Computed values

## La₅Ge₂Sb (I4/mcm, no. 140)
r2SCAN results
shortest La–Ge distance: 3.07 Å
shortest La–Sb distance: 3.52 Å

## YGaAl (C2/m, no. 12)
r2SCAN results
shortest Ga–Al distance: 2.57 Å
shortest Y–Ga distance: 3.05 Å

## CaPd₆Cu₆ (Immm, no. 71)
r2SCAN results
distance between nearest copper atoms: 2.46 Å
shortest Pd–Cu distance: 2.56 Å
shortest Ca–Pd distance: 2.96 Å

## Pt₅SnSi (P4/mmm, no. 123)
r2SCAN results
shortest Pt–Si distance: 2.46 Å
shortest Pt–Sn distance: 2.81 Å

## YRu₄As₁₂ (Im-3, no. 204)
r2SCAN results
shortest Ru–As distance: 2.45 Å
shortest Y–As distance: 3.23 Å

## Hf₂Fe₂Zn (Immm, no. 71)
r2SCAN results
distance between nearest iron atoms: 2.23 Å
shortest Fe–Zn distance: 2.51 Å
shortest Hf–Fe distance: 2.72 Å

## SrYPuO₆ (P-31c, no. 163)
r2SCAN results
shortest Pu–O distance: 2.00 Å
shortest Y–O distance: 2.26 Å
shortest Sr–O distance: 2.56 Å

## Sr₂MgPd₂ (Fdd2, no. 43)
r2SCAN results
shortest Mg–Pd distance: 2.66 Å
shortest Sr–Pd distance: 3.20 Å

## Ba₂(CN₂)BrCl (Cm, no. 8)
r²SCAN+rVV10 results
shortest C–N distance: 1.23 Å
shortest Ba–N distance: 2.77 Å
shortest Ba–Br distance: 3.19 Å
shortest Ba–Cl distance: 3.21 Å

## AgInGa₂Br₈ (P-3, no. 147)
r²SCAN+rVV10 results
shortest Ga–Br distance: 2.33 Å
shortest Ag–Br distance: 2.83 Å
shortest In–Br distance: 3.78 Å

## Y₂In₃PaTe₆ (C2/m, no. 12)
r²SCAN+rVV10 results
shortest Y–Te distance: 3.09 Å
shortest Pa–Te distance: 3.13 Å
shortest In–Te distance: 3.35 Å

## Ba₂Au₇Ge (P-4m2, no. 115)
r2SCAN results
distance between nearest gold atoms: 2.66 Å
shortest Au–Ge distance: 2.66 Å
shortest Ba–Au distance: 3.50 Å

## KNaSnF₆ (Pna2₁, no. 33)
r2SCAN results
shortest Sn–F distance: 1.97 Å
shortest Na–F distance: 2.20 Å
shortest K–F distance: 2.71 Å

## Ba₂HTeF (I-4m2, no. 119)
r²SCAN+rVV10 results
shortest Ba–F distance: 2.64 Å
shortest Ba–H distance: 2.64 Å
shortest Ba–Te distance: 3.66 Å

## Ta₂V₃Mo₆ (C2/m, no. 12)
r2SCAN results
distance between nearest molybdenum atoms: 2.63 Å
shortest V–Mo distance: 2.64 Å
shortest Ta–V distance: 2.72 Å

## BiPtAlO₆ (P-31c, no. 163)
r2SCAN results
shortest Al–O distance: 1.89 Å
shortest Pt–O distance: 1.99 Å
shortest Bi–O distance: 2.16 Å

## ScTi₂O₅ (Cc, no. 9)
r²SCAN+U results
shortest Ti–O distance: 1.82 Å
shortest Sc–O distance: 2.05 Å

## Ti2Mn2Rh2GeSi (P-4m2)
r2SCAN results
shortest Rh–Si distance: 2.54 Å
shortest Ti–Mn distance: 2.54 Å
shortest Ti–Rh distance: 2.54 Å
shortest Mn–Ge distance: 2.57 Å

## Na₅Gd₄Si₄O₁₆F (I-4, no. 82)
r2SCAN results
shortest Si–O distance: 1.62 Å
shortest Gd–O distance: 2.29 Å
shortest Na–O distance: 2.37 Å
shortest Gd–F distance: 2.54 Å

## Li₂AgNiF₆ (P1, no. 1)
r²SCAN+U results
shortest Li–F distance: 1.86 Å
shortest Ni–F distance: 1.99 Å
shortest Ag–F distance: 2.10 Å

## Y₂ScGaN (P4/mmm, no. 123)
r2SCAN results
shortest Sc–N distance: 2.20 Å
shortest Y–N distance: 2.37 Å
shortest Y–Ga distance: 3.23 Å

## CdAt₂ (P-3m1, no. 164)
r²SCAN+rVV10 results
shortest Cd–At distance: 3.08 Å

## Ag5Mg3F12 (P-62m)
r2SCAN results
shortest Mg–F distance: 1.98 Å
shortest Ag–F distance: 2.43 Å

## C₇H₇N₃O₃ (Pmn2₁, no. 31)
r²SCAN+rVV10 results
shortest C–H distance: 1.08 Å
shortest C–N distance: 1.15 Å
shortest O–N distance: 1.25 Å
distance between nearest carbon atoms: 1.38 Å